When a Si DB with three O nearest neighbours near the Si(001)/SiO$_{2}$ interface (model #3) (3.6 Å into the amorphous SiO2 from interface 2, total charge 0, reaction: Si• + HF → Si-F + H) is calculated with LC-ωPBE (remark: one path at one site in one model; not checked against measurements), the asymptotic reaction energy (separated reactants to separated products) is -1.07 eV.